crystal; space group; case; functional; remark; result
RuTi intermetallic; Pm-3m; Mn_Ti defect; r2SCAN; -; "net Bader charge of manganese 0.61 e; μ(Mn) 3.86 μB; V_rel -0.7 Å3; minimum Mn-Ru distance 2.69 Å; minimum Mn-Ti distance 3.01 Å"
the reaction Ta(CH3)(NH3)Cl2* → Ta(CH3)Cl2* + NH3* on N-terminated ε-TaN(10-11); -; -; RPBE//rev-vdW-DF2; this method puts whole depositions too far uphill; Δ_rE for separately adsorbed species -0.72 eV
adsorbed cobalt cluster of 3 atoms on clean monoclinic ZrO2(-111); -; lowest-energy geometry found, no chemical reaction with the support; r2SCAN+rVV10; "this method missed its lab check; the reference is hcp Co, though this method puts fcc lower"; ΔE per atom relative to bulk metal 1.92 eV
hafnium oxide (HfO2); Pca21; polar orthorhombic structure, axes b < c < a; RPBE; -; "length of lattice vector a 5.339 Å; b 5.099 Å; cell parameter along the c axis 5.135 Å"
AlSb (F-43m) with Cd on 1.56% of the Al sites (2.7×10²⁰ cm⁻³); -; periodic array of neutral dopants, at the undoped r2SCAN+rVV10 lattice, no spin-orbit coupling; LAK on r2SCAN geometries; not checked against measurements; penetration of the Fermi level into the valence band of the impurity-free host with as many holes in a uniform negative background 0.115 eV
Ruddlesden-Popper Sr5Ti4O13 supercell (2 f.u.) in which Zr replaces 1 of the Ti atoms; -; relaxed to zero stress, space group C2, axes of the undistorted Ruddlesden-Popper cell, a ≤ b; LDA; not checked against measurements; "length of lattice vector a 3.865 Å; b 3.865 Å; unit-cell edge length c 35.823 Å; formula-unit volume 267.55 Å3; avg. ∠M–X–M (X = anion linking MX₆ octahedra) 172.6 degrees"
zinc blende SiGe; -; Cr_Si defect, an ordered alloy, charge 0, spin 1, about Td symmetry, nucleus: Ge with 4 Si at 2.40 Å, 6.05 Å from the atom with the most spin, mean of 12 alike; DD-PBE0 on HSE06 geometries; "may be spin-contaminated; the isotropic part lacks core polarization"; "isotropic component of the germanium-73 hyperfine tensor 1.12 MHz; ⁷³Ge dipolar hyperfine constant T (A∥ = a_iso + 2T) 0.44 MHz"
amorphous HfO2 on an amorphous InGaZnO4 substrate; -; "Hf atom (bonded to 8 O at 1.99 to 2.49 Å; 2.0 Å from the defect's centre; 5.3 Å into the amorphous HfO2 from the interface) at an O vacancy (charge +2; 3.7 Å into the amorphous HfO2 from the interface) in a stack"; HSE06 ΔSCF; "atoms' shifts narrowly missed their lab check; one small model of the interface; includes a wider rearrangement of the stack; the frozen core made Hf's shifts 21% too large in test molecules"; Hf 4f CLS vs. the same atom with the defect absent 0.69 eV